Calculated properties

Calculations on Mn4TiTaB2 in Amm2 (+0.8% axial strain in the [100] direction) with r2SCAN (remark: doubtful) yield a density of states within about 0.2 eV of the Fermi energy of 0.590 states/eV per atom, a spin polarisation near the Fermi level of 7.61 %, a largest atomic spin magnetic moment of 2.580 μB, a ΔE vs. the undeformed cell of 0.663 meV per atom and a tension-positive uniaxial stress of 2.309 GPa. With MACE-MPA-0 (machine-learned potential), we obtain for SnCuNa2Cl6 in R3 (under 1 GPa) a volume per atom of 24.3 Å³/atom. Calculations on SnHgCu2SeTe3 in Cm with SevenNet-0 (machine-learned potential) yield a formation energy from the elements of -0.21 eV atom⁻¹. With PBEsol, we obtain for Au4CaAs2 in R-3m a formation energy from the elements of -0.29 eV atom⁻¹. With rMS-RPBEl, we obtain for Mn4WTa5 in P4/mmm a density of states within about 0.2 eV of the Fermi energy of 0.491 states/eV per atom. With r2SCAN, we obtain for CaGeTe2 in P4/mmm a unit-cell edge length a of 4.384 Å, a c-axis length of 6.232 Å, a volumetric mass density of 5.101 g/cc and an average nearest-neighbor distance ⟨dNN⟩ of 3.100 Å. Calculations on Al4ZnSb4S in R3m with PBEsol yield a hole eff. mass (directional harmonic avg.) of 0.185 m0. With HSE06, we obtain for AgCaAsS4 in I-4 (I-4 ordering, 78% unlike pairs) a volume per atom of 27.1 Å³/atom.